Computed values

Formula & Case & Functional & Remark & Result \\
\hline
Y_Zn substitutional defect at the 180° DW on (21-30) in wz-ZnO & an IDB* with a kink every 2½ cells, whose step moves those kinks, charge +1, one defect per 89 Å² of wall & r2SCAN+rVV10 & not checked against measurements; uncorrected for its images' field, which can attract the wall & barrier to the wall stepping through the defect in the more favourable direction 0.217 eV; activation energy for the domain wall to step through the defect (harder direction) 0.220 eV; overall energy barrier for the domain wall to pass the defect, easier direction 0.644 eV; overall energy barrier for the domain wall to pass the defect, harder direction 0.644 eV \\
V_O at the 180° (010) domain wall in orthorhombic Pca2_1 HfO2 & with the tetragonal pattern reversed and the polar layers in register, which is locally Pbca, at +1% biaxial strain across the polar axis, charge +2, defect at (0.25, 0.75, 0.25) of the non-polar parent's cell, 3-fold O site, one defect per 53 Å² of wall, wall moving with oxygen crossing the cation plane & PBEsol on r2SCAN+rVV10 geometries & not checked against measurements; uncorrected for its images' field, which can attract the wall & barrier to the wall stepping through the defect in the more favourable direction 0.956 eV; activation energy for the domain wall to step through the defect (harder direction) 1.039 eV; overall energy barrier for the domain wall to pass the defect, easier direction 1.120 eV; overall energy barrier for the domain wall to pass the defect, harder direction 1.120 eV \\
Zr in place of Hf at the 180° domain wall on (010) in polar orthorhombic (Pca21) HfO2 & with the tetragonal pattern kept and the polar layers in register, at -2% biaxial strain across the polar axis, charge 0, defect at (0, 0, 0) of the non-polar parent's cell, one defect per 52 Å² of wall, wall moving with oxygen staying in its cation tetrahedron & r2SCAN on r2SCAN+rVV10 geometries & not checked against measurements & barrier to the wall stepping through the defect in the more favourable direction 0.141 eV; activation energy for the domain wall to step through the defect (harder direction) 0.184 eV; overall energy barrier for the domain wall to pass the defect, easier direction 0.228 eV; overall energy barrier for the domain wall to pass the defect, harder direction 0.233 eV; ΔE‡ for motion of the undefected domain wall, same area of wall 0.190 eV \\
V_O at the 180° (010) domain wall in orthorhombic Pca2_1 Hf0.5Zr0.5O2 & with the tetragonal pattern kept and the polar layers in register, cations ordered in planes that alternate along c, at -2% biaxial strain across the polar axis, charge 0, defect at (0.25, 0.75, 0.25) of the non-polar parent's cell, 3-fold O site, one defect per 53 Å² of wall, wall moving with oxygen staying in its cation tetrahedron & HSE06 on r2SCAN+rVV10 geometries & not checked against measurements & barrier to the wall stepping through the defect in the more favourable direction 0.086 eV; activation energy for the domain wall to step through the defect (harder direction) 0.177 eV; overall energy barrier for the domain wall to pass the defect, easier direction 0.244 eV; overall energy barrier for the domain wall to pass the defect, harder direction 0.253 eV; ΔE‡ for motion of the undefected domain wall, same area of wall 0.096 eV \\